Calculated properties

strontium lead neodymium oxide (SrPbNd4O8) (space group Amm2) (+3% biaxial strain parallel to (010)) was studied in PBE (remark: doubtful: the reference from which the result counts may be unsound), where its energy relative to the unstrained cell equals -2.246 meV/atom.
Within PBE, GaAlN2 (space group R3m) (on the lattice of InAlN2) (remark: without LO-TO splitting) is found to have a highest zone-center phonon frequency of 551 cm-1.
AlVO4 (space group I-4m2) was studied in PET-OMAD-S (machine-learned potential) (remark: without LO-TO splitting), where its highest zone-center phonon frequency equals 731 cm-1.
Within r2SCAN+D3(BJ), PbZn5S3Se3 (space group P3m1) is found to have a mean electron effective mass of 0.89 m_e.